First-principles data

Y2In3N5 (Cmc21) was studied in r2SCAN meta-GGA, where its net magnetic moment equals 0.0 μB/atom. Within r²SCAN with spin-orbit coupling, self-consistent, FeIr$_3$ (I4/mmm) is found to have a self-consistent anisotropy constant K in r2SCAN of -12.91 MJ/m³ and a self-consistent anisotropy energy per magnetic atom in r2SCAN of -4.444 meV. A15 Nb$_3$Au was studied in DFT (PBE), where its shear modulus equals 62.4 GPa and its Young's modulus equals 168 GPa. RbVWBr$_6$ (P3) was studied in r²SCAN+U+rVV10, where its volume equals 33 Å³/atom. Ti$_4$Nb$_3$Sn (Im-3m) was studied in DFT (PBE), where its formation energy equals -0.1 eV/atom. K$_3$NiF$_6$ (R-3m) was studied in r²SCAN+U, where its net magnetic moment equals 0.3 μB/atom. Within DFT (PBE), SrSi$_2$O$_5$ (C2/c) (no spin) is found to have a volume of 11 Å³/atom. AgHg$_2$InTe$_4$ (I-42m) was studied in HSEsol, where its volume equals 33 Å³/atom. Within r2SCAN meta-GGA, Cs$_3$(N$_3$)Te (Cm) is found to have a net magnetic moment of 0.0 μB/atom. BiSeBr (Pnma) was studied in r²SCAN+rVV10, where its volume equals 30 Å³/atom. Within HSE06 hybrid DFT, AlK2RbF6 (Fm-3m) is found to have a net magnetic moment of 0.0 μB/atom. Within r²SCAN+rVV10, Tl$_3$Ti$_3$I$_{14}$ (P-1) (remark: the magnetic order is undecided) is found to have a largest atomic moment of 0.90 μB, a magnetisation of 0.02 T and a lead of parallel spins over the best other order of 0.0 meV per magnetic atom. BaBi$_2$Sb (P3$_1$21) was studied in optB86b-vdW, where its formation energy equals -0.5 eV/atom. Within r2SCAN meta-GGA, VRe (Pm-3m) is found to have a density of 14.28 g/cm³, an energy above competing phases of -77 meV/atom, a cohesive energy of 6.55 eV/atom and a states at Fermi level of 0.43 per eV per atom. Within r2SCAN meta-GGA, ZrTa$_3$O$_6$ (R-3) is found to have a volume of 14 Å³/atom. Within HSE06 hybrid DFT, ordered ZrBr$_{1.5}$Cl$_{0.5}$ (Cm) is found to have a computed least direct gap of 0.93 eV.